Simulation summary

Formula & Symmetry & System & Functional & Remark & Result \\
\hline
AlIr & Pm-3m & freestanding 4.02 nm (110) film, 19 atomic layers, 300 K, current along [1-10] & PBEsol + non-self-consistent spin-orbit coupling on rescaled r2SCAN geometries & not checked against measurements & ballistic conductance per unit width for a Fermi level shift of -0.2 eV 12.9 G₀/nm; ballistic conductance per unit width for a Fermi level shift of -0.1 eV 12.7 G₀/nm; ballistic conductance per unit width for a Fermi level shift of +0.1 eV 13.8 G₀/nm; ballistic conductance per unit width for a Fermi level shift of +0.2 eV 16.0 G₀/nm \\
the gas-phase dissociative ionization e⁻ + SiMe2(OH) → SiMe2 + OH⁺ + 2 e⁻ & - & - & ωB97M-V//ωB97X-D3(BJ) & not checked against measurements & thermochemical threshold at 0 K 17.15 eV \\
gaseous Ru(CO)2(NH3) & - & name: amminedicarbonylruthenium & ωB97M-V//ωB97X-D3(BJ) & - & r.m.s. radius of the attached electron's orbital in the geometry-optimised anion 2.3 Å \\
amorphous indium zinc oxide with an atomic In:Zn ratio of 5:1 & - & metal atom (of those within 4 Å) whose 1s level changes most at interstitial H (charge +1) & r2SCAN ΔSCF & not checked against measurements; a learned potential made the glass; without the cell's charged background, about 0.2 eV higher per unit of positive charge & In 3d binding energy minus its mean value in the defect-free film (averaged over 5 In sites) 0.25 eV; lower end of the range of In 3d binding-energy shifts ΔE$_b$ at 5 In sites (zero at the In mean of the film without defects) 0.17 eV; maximum ΔE$_B$(In 3d) over 5 In-occupied sites, referenced to the mean for In in the defect-free film 0.36 eV \\
otherwise bare InP(001)-(2×4) with surface heterodimers & - & reaction H* + H* → H2(g) (recombinative desorption) at the two atoms of one dimer (In-H and P-H), 2.77 nm² cell & transition-state theory on rev-vdW-DF2//r2SCAN+rVV10 & r2SCAN+rVV10 missed its lab check on barriers & log10 of the rate coefficient for crossing the barrier, in s⁻¹, at 400 °C 4.0; log10 of the rate coefficient for crossing the barrier, in s⁻¹, at 550 °C 5.7; log10 of the rate coefficient for crossing the barrier, in s⁻¹, at 700 °C 6.9 \\
gaseous Zr(NMe2)4 & - & name: tetrakis(dimethylamido)zirconium (TDMAZ) & ωB97X-D3(BJ) & - & net atomic charge of zirconium in the Hirshfeld scheme 0.67 e; Hirshfeld group charge per coordinated dimethylamide -0.17 e \\
Si(100)-(2×1) with 0.5 ML OH and 0.5 ML H (one of each on every dimer, OH all on one side of the row) & - & band of the bend of SiH bonded to three Si (4 modes per cell) at the reacting site after the step O-H* + MoO2Cl2 → O-MoO2Cl* + HCl, 1.2 nm² cell & r2SCAN+rVV10 & not checked against measurements; this method's intensities are noisy on Si and Ge, and weak ones by twofold or more; the product may have lower forms & infrared band strength per cell for out-of-plane polarisation 0.4 km/mol \\
amorphous InGaZnO$_4$ with 0.9 HF nm⁻² adsorbed on the clean surface & - & 1.16 nm² cell & r2SCAN+rVV10 & one patch of a glass that a learned potential made & E$_{vac}$(modified) − E$_{vac}$(unmodified), each relative to the potential deep in the slab -0.58 eV \\